According to DFT-r2SCAN, Al₉Sc₂Ti in P4/mmm, tetragonal has a field gradient Vzz (Sc) of 0.49 ×10²¹ V/m², a field gradient's asymmetry (Sc) of 0.00, a quadrupole coupling size (Sc) of 2.59 MHz, a highest NQR line (Sc) of 0.555 MHz, a field gradient Vzz (Ti) of -0.91 ×10²¹ V/m² and a field gradient's asymmetry (Ti) of 0.00.

According to DFT-r2SCAN, CoMnNiZn in F4̄3m, cubic has a states at the Fermi level of 0.58 per eV per atom.

According to DFT-r2SCAN, Mo₂Ti₃ in I4/mmm, tetragonal (remark: elastically unstable) has a density of 6.87 g/cm³.

At the r2SCAN+U+rVV10 shifted to the HSE06 gap level, Cl₆KPuV in P3̄1c, trigonal shows a refractive index at long wavelengths of 1.71, an electronic permittivity of 2.93, a refractive index at 589 nm of 1.75, a birefringence at long wavelengths of 0.067, a birefringence at 589 nm of 0.100 and a Abbe number of 14.

At the r2SCAN+rVV10 level, Ba12FeSi3S20 in Pm shows an elastic constant (C46) of -0.3 GPa.

According to DFT-r2SCAN, Al₂Cu₂Hf₂NiRh in P4̄m2, tetragonal has an interband ε2 (0.5 eV) of 19, an interband ε2 (0.75 eV) of 30, an interband ε2 (1 eV) of 41, an interband ε2 (1.25 eV) of 32, an interband ε2 (1.5 eV) of 21 and an interband ε2 (2 eV) of 11.

At the r2SCAN+U level, NiO₂₂Sr₂V₁₁ in Pm, monoclinic shows an other spins edge below the valence band top of 0.06 eV and an other spins edge above the conduction band bottom of 0.65 eV.

According to DFT-r2SCAN, Ag₂S₆ScTi₂ in P3̄1m, trigonal has a field gradient Vzz (Ag) of -2.01 ×10²¹ V/m², a field gradient's asymmetry (Ag) of 0.00, a field gradient Vzz (Sc) of -0.59 ×10²¹ V/m², a field gradient's asymmetry (Sc) of 0.00, a quadrupole coupling size (Sc) of 3.15 MHz and a highest NQR line (Sc) of 0.675 MHz.